First-principles data

monoclinic ZrO2 in P21/c, Ga on Zr's site next to Sc on Zr's site, charge -1, spin 1/2, about C1 symmetry, nucleus: Zr with 7 O at 2.05 to 2.29 Å, 4.75 Å from the atom with the most spin / r2SCAN on HSE06 geometries (remark: this charge is never the stable one) / quadrupole interaction constant eQV_zz/h for zirconium-91 -27.4 MHz / spin-up minus spin-down electron count in the atom's Voronoi cell 0.001 electrons